DFT results

* Ag$_{2}$CO$_{3}$ (#11), selenium incorporated on the carbon sublattice, 1 in 6: LDA (remark: doubtful: it includes the strain energy of another functional's geometry) substitution energy 2.60 eV
* In3Ga2SbAs4 (Cm): MACE-MPA-0+D3(BJ) (machine-learned potential) ΔH$_{f}$ -0.17 eV atom⁻¹
* ordered Hf$_{0.5}$Ti$_{0.5}$WO$_{4}$ (001) (#71), 3.4 Å film: r²SCAN average nearest-neighbour interatomic distance 1.939 Å, film thickness (nucleus to nucleus) 2.497 Å, shortest interatomic contact 1.923 Å
* scandium copper silicide Sc$_{3}$Cu$_{4}$Si$_{2}$ (#189), neutral missing silicon atom, 27-atom cell: PBEsol DOS near E$_{F}$ (about ±0.4 eV) 0.564 states/eV per atom
* Al$_{2}$Si$_{2}$S$_{3}$O$_{3}$ (#1): r²SCAN (remark: doubtful: the cell and its end members may not have kept one structure) AlSiO$_{3}$–AlSiS$_{3}$ mixing energy (P-31m endmembers as reference) 119.5 meV per atom
* Ce$_{2}$SeF$_{4}$ (10-11) (#166), 3.5 Å film: PBEsol average nearest-neighbour interatomic distance 2.263 Å, film thickness (nucleus to nucleus) 5.234 Å, shortest interatomic contact 2.014 Å
* copper indium antimonide Cu$_{2}$In$_{2}$Sb (#12), (100) surface plane, 8.6 Å film: PBEsol surface energy per unit area 0.56 J/m²
* YHOS (P21/m), (010) surface, 7.7 Å film: r²SCAN+D3(BJ)-ATM surface energy per unit area 0.89 J/m²
* ordered Ba$_{2}$PdTe$_{0.5}$S$_{0.5}$ (#74): HSE06 average distance between Te and its 6 nearest neighbours 3.342 Å
* BaAg$_{2}$SiSe$_{2}$Te$_{2}$ (#42): HISS theoretical minimum vertical band gap 1.687 eV, directional harmonic mean hole mass ⟨1/m$_{h}$*⟩⁻¹ 0.398 m_e
* D03 Cu$_{3}$Al, silicon incorporated on the copper sublattice (next to 4 Al and 4 Cu), 1 in 24: r²SCAN+rVV10 substitution energy 0.80 eV
* Al$_{6}$C$_{3}$N$_{2}$ (#166), indium incorporated on the aluminum sublattice (next to 1 C and 3 N), 1 in 18: AM05 (remark: doubtful: it includes the strain energy of another functional's geometry) substitution energy 2.15 eV
* Mn$_{2}$CoZn intermetallic, (110) slab, about 8 Å thick, with Ge for the outermost Zn: HSE12s (remark: doubtful) vacuum work function 4.34 eV
* ordered Cs$_{0.5}$Na$_{0.5}$CdSb (#164), arsenic incorporated on the antimony sublattice, 1 in 8: MN15-L DOS near E$_{F}$ (about ±0.4 eV) 0.085 states/eV per atom
* ordered PbSnS$_{1.5}$Se$_{0.5}$ (#99): HSE06 average volume per atom 26.7 Å^3/atom
* Ta$_{3}$W$_{2}$ intermetallic (#139), neutral tantalum on the tungsten site, 25-atom cell: OFR2 DOS near E$_{F}$ (about ±0.4 eV) 0.956 states/eV per atom
* MgHN (110) (#40), 3.5 Å film: r²SCAN ionization energy 4.66 eV
* Na$_{2}$CdGeO$_{4}$ (100) (#82), 12.8 Å film: LDA (remark: doubtful: it includes the strain energy of another functional's geometry) surface energy per unit area 1.04 J/m²
* scandium cobalt sulfide Sc$_{7}$Co$_{2}$S$_{2}$ (#44), (010) surface plane, 20.3 Å film: r²SCAN surface energy per unit area 1.96 J/m²
* calcium platinum copper silicide Ca$_{2}$Pt$_{4}$CuSi$_{3}$ (#115), neutral copper on the silicon site (4-fold site), 30-atom cell: r²SCAN mean outward NN displacement Δr around the defect 0.127 Å, largest host-atom relaxation distance 0.172 Å
* scandium tin oxide Sc$_{6}$Sn$_{2}$O (#225), (111) surface plane, 20.5 Å film: r²SCAN vacuum work function 3.84 eV
* palladium nickel fluoride PdNiF$_{6}$ (#148), (10-10) surface plane, 4.3 Å film: r²SCAN+rVV10 largest local spin magnetic moment μ$_{spin}$ 2.072 μ_B
* Li2BrI (Cm), (010) surface, 8.6 Å film: LDA CBM depth below vacuum 2.13 eV
* Hf$_{6}$C$_{3}$N$_{2}$O (#12): r²SCAN ΔH$_{f}$ -1.71 eV atom⁻¹